amorphous Ga-Zn-O with Ga:Zn = 1:1, O atom (neighbours Ga at 1.90 Å (which has 4 O), Zn at 1.97 Å (3 O), Zn at 2.05 Å (4 O), Zn at 2.13 Å (4 O); 3.48 Å from the defect) at interstitial H (charge -1; as H on metal; nearest metals Zn at 1.7 Å, Zn at 1.9 Å, Zn at 2.3 Å, Zn at 2.8 Å and Zn at 3.0 Å) / r2SCAN ΔSCF (remark: not checked against measurements; a learned potential made the glass; usually not the lowest form at this charge; includes a lasting rearrangement of the glass; without the cell's charged background, about 0.2 eV higher per unit of positive charge) / ΔBE(O 1s) relative to the O mean in the defect-free film: 0.26 eV
hydroxylated α-quartz SiO<sub>2</sub>(0001) (9.7 geminal silanols/nm²) after adsorption of 2.8 HF/nm², reaction HF(g) → HF(surface, split or whole), 1.44 nm^2 surface supercell / RPA@PBEsol//r2SCAN+rVV10 (remark: not checked against measurements) / mean ΔE<sub>rxn</sub> from zero up to this coverage: -0.65 eV
Si(111) with one H on each top Si atom, etch step H(g) → H (on the site's own Si), with the surface's Si-Si (the named bond) parted, which frees SiH2(OH)2 (the first reaction of H• near the Si-Si back bond of (*Si)SiH(OH)2), 1.15 nm^2 surface supercell / transition-state theory on HSE06-D3(BJ)//r2SCAN+rVV10 with a CCSD(T) cluster correction (remark: this method missed its lab check on barriers; another bond may react more easily; semilocal DFT tends to lower or remove radicals' barriers) / log10 of the rate in s⁻¹ at which a free site reacts over the barrier with the gas at 1 Torr, 25 °C: -1.6 / log10 of the rate in s⁻¹ at which a free site reacts over the barrier with the gas at 1 Torr, 250 °C: 1.1 / log10 of the rate in s⁻¹ at which a free site reacts over the barrier with the gas at 1 Torr, 600 °C: 2.6
a-In–Ga–Zn–O with cation ratio In:Ga:Zn = 5:1:6, In atom (bonded to 5 O and 1 H; to 6 O without the defect; 1.83 Å from the defect) at an O vacancy holding one H (charge -1; as H on metal; the missing O was bonded to 1 In, 1 Ga and 2 Zn; nearest metals Zn at 1.9 Å, Ga at 1.9 Å, In at 2.2 Å, Zn at 2.3 Å and Zn at 3.4 Å) / DFT-r2SCAN (remark: such values missed their lab check, which had only other elements; a learned potential made the glass; it may ionize in a larger cell; metals trap two of the electrons, and in HSE06 such forms are almost never as stable as charge +1; the sign means little, as η is near 1) / ¹¹⁵In quadrupolar coupling constant C_Q: -137 MHz / η<sub>Q</sub>: 0.92
alpha-Ti (P63/mmc), r2SCAN structure / LAK (remark: the lattice has imaginary phonons at 295 K in one or more functionals) / Sharvin conductance per unit area through the (0001) plane: 0.651 ×10¹⁵ S/m² / Sharvin conductance per unit area through the (10-10) plane: 0.580 ×10¹⁵ S/m² / Sharvin conductance per unit area through the (11-20) plane: 0.591 ×10¹⁵ S/m² / Sharvin conductance per unit area through the (10-11) plane: 0.599 ×10¹⁵ S/m²
(CH3)3CNH2 adsorbed on Si-terminated tetragonal MoSi2(112) / rev-vdW-DF2 (remark: this method missed its lab check) / adsorption energy E<sub>ads</sub> (negative = bound): -1.37 eV / formation energy relative to CH<sub>4</sub>(g), NH<sub>3</sub>(g) and H<sub>2</sub>(g): 1.23 eV
the gas-phase ion-pair formation e⁻ + CF2Cl2 → CF2Cl⁺ + Cl⁻ + e⁻ / B2GP-PLYP-D3(BJ)//ωB97X-D3(BJ) (remark: not checked against measurements) / thermochemical reaction threshold ΔE(0 K): 8.32 eV
NaCl-type AlN with 16.7% Mg and 8.33% V substitution on the cation sublattice, fully relaxed, single Al<sub>36</sub>Mg<sub>8</sub>V<sub>4</sub>N<sub>48</sub> SQS / DFT-r2SCAN (remark: the same calculation in HSE06 missed its lab check) / computed energy band gap (counting any defect levels): 0.81 eV
4H-CSi, P substituting for Si neighboring interstitial C (P<sub>Si</sub>–C<sub>i</sub>), 4H polytype, charge 0, spin 1/2, on the hexagonal site of Si, about Cs symmetry, nucleus: P with 4 C at 1.67 to 1.82 Å, part of the defect, 1.67 Å from the atom with the most spin / DFT-HSE06 (remark: the isotropic part lacks core polarization) / isotropic ³¹P hyperfine coupling constant: -59.6 MHz / ³¹P dipolar HFC A<sub>dip</sub> (A∥ = A<sub>iso</sub> + 2A_dip): -3.85 MHz
the gas-phase reaction GeBr4 + HF → GeFBr3 + HBr / CCSD(T)//PBE0-D3(BJ) / 298 K reaction enthalpy: 18.6 kJ mol⁻¹
amorphous-phase Ga<sub>2</sub>O<sub>3</sub>, O atom (bonded to 3 Ga; 3.81 Å from the defect) at interstitial H (charge +1; as a hydroxyl; nearest metals Ga at 2.4 Å, Ga at 2.5 Å, Ga at 2.7 Å, Ga at 3.1 Å and Ga at 3.3 Å) / DFT-r2SCAN (remark: not checked against measurements; a learned potential made the glass; includes a lasting rearrangement of the glass; without the cell's charged background, about 0.2 eV higher per unit of positive charge; with the core hole its sign may differ) / initial-state chemical shift of the O 1s binding energy from its mean in the defect-free film: -0.02 eV / initial-state O 1s core-level binding energy shift relative to the same atom in the defect-free structure: -0.05 eV
chlorine abstraction from adsorbed Al(N(CH<sub>3</sub>)<sub>2</sub>)3Cl by the aluminum-terminated (110) face of gamma-TiAl to leave Al(N(CH<sub>3</sub>)<sub>2</sub>)3 and Cl on the surface / r2SCAN+rVV10//rev-vdW-DF2 (remark: this method puts whole depositions too far uphill; the slab's lower magnetic state isn't used) / reaction energy for separately adsorbed reactants and products: 0.15 eV
H-covered Ge(111), reaction H* + H* → H2(g) (recombinative desorption) at two neighbouring top atoms (Ge-H and Ge-H), 1.25 nm² cell / r2SCAN+rVV10 (remark: not checked against measurements) / overall reaction energy, products separated: 1.65 eV / reaction energy to the adsorbed products, before desorption: 1.62 eV / desorption energy E<sub>des</sub> (gaseous product): 0.02 eV
amorphous-phase InGaZnO<sub>4</sub>, Ga atom (bonded to 5 O; 3.91 Å from the defect) at an O vacancy (charge 0; the missing O was bonded to 2 In, 1 Ga and 1 Zn; nearest metals In at 2.0 Å, In at 2.1 Å, Ga at 2.4 Å, Zn at 2.4 Å and In at 3.2 Å) / DFT-r2SCAN (remark: such values missed their lab check; a learned potential made the glass) / gallium-71 quadrupolar coupling C_Q: 10.4 MHz / η<sub>Q</sub>: 0.43
a-In–Ga–Zn–O with cation ratio In:Ga:Zn = 2:3:1, O atom (bonded to 2 Ga and 1 Zn at 1.81 to 1.95 Å), defect-free, melt-quenched sample 2 / r2SCAN with semicore states (remark: such values missed their lab check; a learned potential made the glass) / ¹⁷O quadrupolar coupling constant C_Q: 4.21 MHz
bare ruthenium(0001), reaction HfCp(NMe2)3 → Hf(C5H5)(NMe2)2* + NMe2* (HfCp(NMe2)3 = (cyclopentadienyl)tris(dimethylamido)hafnium) at a full inhibitor layer of acetylacetone (enol) (bound by Hacac → C5H7O2* + ½ H2; 2.5 per nm²), simulation cell cross-section 1.57 nm² / rev-vdW-DF2//r2SCAN+rVV10 (remark: not checked against measurements; an unconfirmed saddle; the inhibitors move aside, over an unknown barrier) / transition-state energy referenced to the reactants at infinite separation: 1.98 eV / activation barrier relative to the adsorbed state: 2.84 eV / transition-state energy difference between the inhibited and uninhibited surfaces (inhibited − uninhibited, each at its best site): 3.75 eV
second intermediate in the aqueous cleavage of the Si-Si bond of SiF-Si across the dimer of a nine-atom cage cut from Si(100) and capped with H (a cluster model of silicon) by OH⁻, 3 further explicit waters, etchant at 1 mol/L, associative path; at this point: with the bond broken and a new group on the center / B3LYP-D4/C-PCM / Si–Si(leaving group) distance: 4.480 Å / d(Si–O) of the new bond: 1.643 Å / bond angle between the newly attached and departing groups: 68 deg
O_i in a-In-Ga-Zn-O (In:Ga:Zn = 10:1:1), at a site where it rests at charge 0 as a peroxide ion, with O bonded to In at 2.29 Å, In at 2.37 Å, and O bonded to Zn at 2.07 Å, In at 2.18 Å, In at 2.30 Å, Fermi level at the conduction band minimum, against ½O2 / DFT-r2SCAN (remark: a learned potential made the glass; not checked against measurements, and a related check on crystals missed; a single hole may be bound too weakly; one site in one model) / formation energy of the defect in the -1 charge state: 0.26 eV
3-layer stack of BN in Ab Bc Ca stacking, stacking read from the bottom up, capitals denote anions, electrostatically doped in a symmetric double-gate geometry, carrier temperature 300 K, ions clamped / rev-vdW-DF2 (remark: not checked against measurements) / carrier fraction in layer 1 (counted from the bottom) at 0.3×10¹³ cm⁻² hole doping: 0.90 / carrier fraction in layer 2 (counted from the bottom) at 0.3×10¹³ cm⁻² hole doping: 0.09 / carrier fraction in layer 3 (counted from the bottom) at 0.3×10¹³ cm⁻² hole doping: 0.01
NH adsorbed on Si0.5Ge0.5(100)-(2×1), with one H on each dimer atom, coverage 0.82 per nm², intact / ωB97M-V//r2SCAN+rVV10 (remark: not checked against measurements; one random arrangement of the alloy; at best metastable, as a reacted form is lower in r2SCAN+rVV10; a bond of the surface opens) / adsorption energy (negative if bound): -2.79 eV
the gas-phase reaction Si(CH3)3(OCH3) + Si(OCH3)(OSiH3)3 → Si(CH3)3(OSi(OSiH3)3) + CH3OCH3, second reactant: a molecular model of a methoxy group; surface modeled: silica / ωB97M-V//ωB97X-D3(BJ) (remark: not checked against measurements) / ΔH<sub>r</sub>(T = 298 K): -41.8 kJ mol⁻¹ / ΔG<sub>r</sub> at 1 bar and 100 °C: -25.8 kJ mol⁻¹ / ΔG<sub>r</sub> at 1 bar and 200 °C: -21.8 kJ mol⁻¹ / ΔG<sub>r</sub> at 1 bar and 300 °C: -17.9 kJ mol⁻¹ / ΔG<sub>r</sub> at 1 bar and 400 °C: -14.0 kJ mol⁻¹
gaseous NbBr3⁺, cation of: niobium tribromide / ωB97M-V//ωB97X-D3(BJ) / ground-state multiplicity: 2
lutetium-doped Hf<sub>0.5</sub>Zr<sub>0.5</sub>O<sub>2</sub>, monoclinic P21/c polymorph, 6.25% cation-site substitution, 1.56% of O sites vacant as compensation, coherent with the (001) plane of the polar phase at +2% biaxial strain, in its own most stable orientation, one SQS supercell (Hf<sub>15</sub>Zr<sub>15</sub>Lu<sub>2</sub>O<sub>63</sub>) / DFT-PBEsol (remark: not checked against measurements) / shortest pseudocubic lattice parameter: 5.144 Å / intermediate pseudo-cubic cell parameter: 5.146 Å / largest of the three pseudocubic cell lengths: 5.353 Å
H interstitial in amorphous In-Zn-O (In:Zn = 5:1), model 6 (174 atoms/cell) / HSE06 + transition-state theory with r2SCAN prefactors (remark: a learned potential made the glass; the activation energy is too high, to judge by measurements) / log10 diffusion coefficient (cm²/s) of the defect with charge +1 at T = 100 °C: -18.3 / log10 diffusion coefficient (cm²/s) of the defect with charge +1 at T = 200 °C: -14.6 / log10 diffusion coefficient (cm²/s) of the defect with charge +1 at T = 300 °C: -12.3 / log10 diffusion coefficient (cm²/s) of the defect with charge +1 at T = 400 °C: -10.6